DFT results

We ran r2SCAN+rVV10 on TiPt2Se5Te (P3m1) and found that its ΔE<sub>f</sub> is -0.7 eV per atom.